DFT results

At the GGA-PBEsol level, ZnAlSbSe [No. 160] (on the lattice of CdAlSbSe) shows a mean nearest-neighbour distance of 2.586 Å and a mean bond length between the Zn site and its 4 nearest neighbours of 2.660 Å.

At the r²SCAN level, TaNbN2 [P-3m1] (+1.5% biaxial strain in the (11-20) plane, other dimensions held) shows a mean nearest-neighbour distance of 2.244 Å, a minimum first-shell coordination distance d_min of Nb of 2.282 Å and a maximum first-shell bond length around niobium of 2.288 Å.

At the HSE level, B4SbAsP2 [No. 6] (+1.5% shear strain between [010] and [001]) shows a mean nearest-neighbour distance of 2.003 Å, a minimum first-shell coordination distance d_min of P of 1.917 Å and a maximum first-shell bond length around phosphorus of 2.022 Å.

At the r²SCAN level, CsSn2Br5 [No. 140] (+3% uniaxial strain along [110], other dimensions held) shows a mean nearest-neighbour distance of 2.892 Å, a minimum first-shell coordination distance d_min of Br of 2.703 Å and a maximum first-shell bond length around bromine of 3.207 Å.

According to HSE, La2YIn3S6 [No. 12] (+2.25% biaxial strain in the (010) plane, other dimensions held) has a mean nearest-neighbour distance of 2.921 Å, a minimum first-shell coordination distance d_min of S of 2.772 Å and a maximum first-shell bond length around sulfur of 3.427 Å.

At the r²SCAN level, CdPbTeO6 [No. 149] (on the lattice of MnPbTeO6) shows a mean nearest-neighbour distance of 2.018 Å and a mean bond length between the Cd site and its 6 nearest neighbours of 2.199 Å.

According to r2SCAN+D3(BJ), Cu2TiTe3 [P21/m] (on the lattice of Cu2ZrTe3) has a mean nearest-neighbour distance of 2.603 Å and a mean bond length between the Ti site and its 10 nearest neighbours of 2.892 Å.

At the HSE level, PbMg2ZnTe4 [No. 25] (on the lattice of HgMg2ZnTe4) shows a mean nearest-neighbour distance of 2.710 Å and a mean bond length between the Pb site and its 4 nearest neighbours of 3.054 Å.

According to HSE06+D3, In3GaTe2Se2 [No. 160] (+2.4% biaxial strain in the (0001) plane, other dimensions held) has a mean nearest-neighbour distance of 2.720 Å, a minimum first-shell coordination distance d_min of Ga of 2.612 Å and a maximum first-shell bond length around gallium of 2.644 Å.

At the r²SCAN level, SrAg2Si2 [I4/mmm] (+2% biaxial strain in the (001) plane, other dimensions held) shows a mean nearest-neighbour distance of 2.678 Å, a minimum first-shell coordination distance d_min of Ag of 2.667 Å and a maximum first-shell bond length around silver of 2.667 Å.

At the HSE06+D3 level, C5H9NO6S [No. 2] (+3% uniaxial strain along [001], other dimensions held) shows a mean nearest-neighbour distance of 1.135 Å, a minimum first-shell coordination distance d_min of H of 1.012 Å and a maximum first-shell bond length around hydrogen of 1.338 Å.

At the GGA-PBEsol level, B2PAs [No. 156] (+2.4% biaxial strain in the (0001) plane, other dimensions held) shows a mean nearest-neighbour distance of 2.013 Å, a minimum first-shell coordination distance d_min of B of 1.976 Å and a maximum first-shell bond length around boron of 2.100 Å.

At the GGA-PBEsol level, CsAuMnTe2 [No. 67] (spins up-up-down) shows a mean nearest-neighbour distance of 2.874 Å.

According to r²SCAN, LuGeTeO6 [No. 149] (on the lattice of LaGeTeO6) has a mean nearest-neighbour distance of 2.014 Å and a mean bond length between the Lu site and its 6 nearest neighbours of 2.396 Å.

According to r²SCAN, Mg2HfBiO6 [No. 146] (+2.4% biaxial strain in the (0001) plane, other dimensions held) has a mean nearest-neighbour distance of 2.092 Å, a minimum first-shell coordination distance d_min of Bi of 2.238 Å and a maximum first-shell bond length around bismuth of 2.332 Å.

At the r²SCAN level, MnFe8Pt2Pd [No. 38] (+4.5% shear strain between [001] and [010]) (remark: not the ground state) shows a mean nearest-neighbour distance of 2.544 Å, a minimum first-shell coordination distance d_min of Fe of 2.513 Å and a maximum first-shell bond length around iron of 2.840 Å.

According to rev-vdW-DF2, CrPTe3 [C2/m] (+2% biaxial strain in the (001) plane, other dimensions held) has a mean nearest-neighbour distance of 2.589 Å, a minimum first-shell coordination distance d_min of Cr of 2.730 Å and a maximum first-shell bond length around chromium of 2.738 Å.

At the r²SCAN level, Ru6Al4SiGe [C2/m] (+1% uniaxial strain along [100], other dimensions held) shows a mean nearest-neighbour distance of 2.547 Å, a minimum first-shell coordination distance d_min of Si of 2.505 Å and a maximum first-shell bond length around silicon of 2.591 Å.

According to HSE, orthorhombic BeSiN2 [Pna21] (+1.5% biaxial strain in the (001) plane, other dimensions held) has a mean nearest-neighbour distance of 1.754 Å, a minimum first-shell coordination distance d_min of Si of 1.747 Å and a maximum first-shell bond length around silicon of 1.753 Å.

According to r²SCAN, TaIrNi2 [No. 123] (on the lattice of TaCoNi2) has a mean nearest-neighbour distance of 2.521 Å and a mean bond length between the Ir site and its 12 nearest neighbours of 2.561 Å.

At the GGA-PBEsol level, CdLaCuAsP [No. 8] (on the lattice of MgLaCuAsP) shows a mean nearest-neighbour distance of 2.580 Å and an average distance from the Cd site to its first coordination shell of 2.662 Å.

At the r²SCAN level, MoMn3Se4 [No. 215] (on the lattice of MoMn3Te4) (remark: doubtful) shows a mean nearest-neighbour distance of 2.560 Å and a mean bond length between the Se site and its 4 nearest neighbours of 2.600 Å.

According to GGA-PBEsol, lithium metaplumbate [No. 36] (on the lattice of Li2GeO3) has a mean nearest-neighbour distance of 1.859 Å and a mean bond length between the Pb site and its 4 nearest neighbours of 2.068 Å.

According to r²SCAN, Hf5Ti3Ta6 [No. 6] (on the lattice of Hf5Ti3Mo6) has a mean nearest-neighbour distance of 2.772 Å and a mean bond length between the Ta site and its 14 nearest neighbours of 3.047 Å.

At the r²SCAN level, In8As7Sb [No. 115] (+3.6% biaxial strain in the (001) plane, other dimensions held) shows a mean nearest-neighbour distance of 2.717 Å, a minimum first-shell coordination distance d_min of As of 2.702 Å and a maximum first-shell bond length around arsenic of 2.741 Å.

According to r²SCAN, TiSn2O6 [No. 162] (on the lattice of ZrSn2O6) has a mean nearest-neighbour distance of 2.072 Å and a mean bond length between the Ti site and its 6 nearest neighbours of 2.060 Å.

At the r²SCAN level, YAu4In [Cmmm] (on the lattice of YZn4In) shows a mean nearest-neighbour distance of 2.699 Å and an average distance from the Au site to its first coordination shell of 2.781 Å.

According to r2SCAN+D3(BJ), C4H5N3Se [No. 2] (on the lattice of C4H5N3S) has a mean nearest-neighbour distance of 1.187 Å and a mean bond length between the Se site and its 2 nearest neighbours of 1.927 Å.

According to GGA-PBEsol, MoRu2B4 [No. 71] (on the lattice of MoFe2B4) has a mean nearest-neighbour distance of 1.918 Å and a mean bond length between the Ru site and its 7 nearest neighbours of 2.144 Å.

According to r²SCAN, Sc3Ni2Cu [No. 164] (-2.4% biaxial strain in the (0001) plane, other dimensions held) has a mean nearest-neighbour distance of 2.686 Å, a minimum first-shell coordination distance d_min of Cu of 2.688 Å and a maximum first-shell bond length around copper of 2.787 Å.

At the r²SCAN level, Ti4AlC2Te [No. 187] (on the lattice of Ti4AlC2Se) shows a mean nearest-neighbour distance of 2.286 Å and a mean bond length between the Te site and its 6 nearest neighbours of 2.732 Å.

At the GGA-PBEsol level, Ti7Pb4 [No. 166] (on the lattice of Ti7Sn4) shows a mean nearest-neighbour distance of 2.743 Å and an average distance from the Pb site to its first coordination shell of 2.845 Å.